Simulation summary

A Zn atom (bonded to 4 O; 3.34 Å from the defect) at an O vacancy holding two H (charge 0; as two H on metals; the missing O was bonded to 3 In and 1 Zn; nearest metals Zn at 1.9 Å, In at 2.2 Å, In at 2.2 Å, In at 2.3 Å and Ga at 3.1 Å) in amorphous InGaZnO4 (cooled at 3 K/ps) was studied in r2SCAN (remark: not checked against measurements; a learned potential made the glass; with the core hole its sign may differ), where its ΔEB(Zn 1s, initial state) with respect to the pristine-film Zn average equals 0.18 eV and its defect-induced initial-state shift in the Zn 1s binding energy of the same atom equals 0.00 eV.
Within ωB97M-V/SMD//B3LYP-D4, the fifth transition state in the aqueous cleavage of the Si-N bond of Si(NH2)2F-NHSiH3 (a cluster model of silicon nitride) by two HF (3 further explicit waters, etchant at 1 mol/L, its parts already together, associative path; at this point: Si-N breaks) is found to have a Wiberg bond index of the Si–N bond to the leaving group of 0.07, a net atomic charge of the silicon centre from intrinsic atomic orbitals of 1.94 e and a partial charge on the leaving nitrogen from intrinsic atomic orbital analysis of -1.02 e.
the gas-phase oxidative addition Ru(cymene) + SiH2Cl2 → Ru(SiH2Cl)(cymene)Cl (cymene: p-cymene) was studied in PBE0-D3(BJ)//ωB97X-D3(BJ) (ωB97X-V for some structures) (remark: the same calculation in ωB97M-V missed its lab check on transition metals' reaction enthalpies), where its ΔrH(298 K) equals -224.6 kJ mol⁻¹.
Within r²SCAN+rVV10, a surface O atom (bonded to 2 Si of the adsorbate; 1.8 Å above the adsorbate-free surface's top heavy atom) beside reacted Si2Cl6 (split into Cl2Si (on Ir and O), Cl3OSi (with O from the slab, on Ir) and Cl (on Ir)) on (2×2)-O_fcc/Ir(111) at θ_O = 0.25 (at a coverage of 0.98/nm²) (remark: other products may be lower) is found to have a length of the shortest oxygen–silicon bond to the adsorbate of 1.60 Å and a d_max(O–Si) to the adsorbate of 1.65 Å.
aqueous-phase [Al(C₂H₃O₂)(H₂O)₅]2+ (octahedral, singlet, ligand bound by 1 carboxyl O; ligand, in any protonation state: acetate) was studied in B3LYP-D4/C-PCM with 12 explicit outer waters, where its ⟨r(Al–O_carboxyl)⟩ equals 1.911 Å, its average Al–OH₂ bond length equals 1.907 Å, its number of solute–outer water hydrogen bonds with the solute as donor equals 9 and its number of hydrogen bonds accepted from outer-sphere water molecules equals 2.
Sc on Sn's site in rutile SnO2 [P42/mnm] (charge -1, no free-carrier scattering, 1e20 defects/cm³) was studied in PBEsol (partly with r²SCAN force constants) + T-matrix and Boltzmann transport (remark: the same calculation in r2SCAN missed its lab check on dopants that give free carriers), where its mean phonon-defect scattering rate at 1.5 THz (mass perturbation only) equals 0.34 ns⁻¹, its mean phonon-defect scattering rate at 2 THz (mass perturbation only) equals 1.2 ns⁻¹, its mean phonon-defect scattering rate at 3 THz (mass perturbation only) equals 8.3 ns⁻¹, its mean phonon-defect scattering rate at 4 THz (mass perturbation only) equals 31 ns⁻¹, its mean phonon-defect scattering rate at 6 THz (mass perturbation only) equals 38 ns⁻¹ and its mean phonon-defect scattering rate at 8 THz (mass perturbation only) equals 64 ns⁻¹.
scission of surface-bound Al(CH₃)₂F into surface-bound Al(CH₃)F and CH₃ on Rh(111) was studied in harmonic transition-state theory on r²SCAN+rVV10//rev-vdW-DF2 (remark: the same calculation in rev-vdW-DF2 missed its lab check on barriers; the slab's lower magnetic state isn't used), where its log10 of the forward rate constant in s⁻¹ at 200 °C equals 12.1, its log10 of the forward rate constant in s⁻¹ at 300 °C equals 12.2, its log10 of the forward rate constant in s⁻¹ at 400 °C equals 12.2, its 300 °C reverse rate constant per site at unit coverages, log10(k/s⁻¹) equals 10.4 and its log10 of the probability of reaction per surface impingement from the gas at 300 °C equals 0.0.
As on S's site at the I2 stacking fault on (0001) in CdS [P63mc] (charge -1) was studied in r2SCAN (remark: not checked against measurements), where its dopant segregation energy at the site closest to the fault plane, taken from the side of the polar fault with the lower dopant energy, negative values meaning segregation is favored equals 0.018 eV and its dopant segregation energy at the most favorable site near the fault, taken from the side of the polar fault with the lower dopant energy, negative values meaning segregation is favored equals -0.006 eV.
gaseous SeH (name: selenium monohydride) was studied in binary-encounter-Bethe (BEB) theory on Hartree-Fock orbitals with an ωB97M-V threshold (remark: not checked against measurements), where its total electron impact ionisation cross-section at 70 eV equals 4.64 Å², its total electron impact ionisation cross-section at 100 eV equals 4.26 Å², its total electron impact ionisation cross-section at 200 eV equals 3.11 Å², its total electron impact ionisation cross-section at 500 eV equals 1.70 Å² and its total electron impact ionisation cross-section at 1000 eV equals 1.00 Å².
Ru(acac)3 adsorbed on amorphous Si3N4 with 4.3 NH2 and 4.3 NH per nm² (0.43 intact molecules per nm²) was studied in r²SCAN+rVV10 (remark: not checked against measurements; one small patch, and a learned potential made the glass; the surface is metastable, as it has a lower form), where its adsorption energy (negative if bound) equals -1.12 eV.
Within LAK on r²SCAN geometries, an In atom (bonded to 6 O; 3.61 Å from the defect) at interstitial H (charge -1; as H on metal; nearest metals In at 1.8 Å, In at 2.2 Å, In at 2.8 Å, In at 3.4 Å and In at 3.5 Å) in amorphous In₂O₃ (remark: such values missed their lab check, which had only other elements; a learned potential made the glass; usually not the lowest form at this charge; the sign means little, as η is near 1) is found to have a ¹¹⁵In NQCC (C_Q) of -179 MHz.
Within RPBE on rescaled r²SCAN geometries, a free-standing wire, 0.8 nm across and running along [100], of tungsten disilicide [I4/mmm] (12-atom W₄Si₈ repeat unit, axial transport at 300 K) (remark: not checked against measurements) is found to have a ballistic conductance of 2.78 G₀, a ballistic conductance per unit cross-sectional area of 0.421 ×10¹⁵ S/m², a bulk-normalized ballistic conductance per area of 3.22 and a σ/σ_bulk (same constant τ) of 1.43.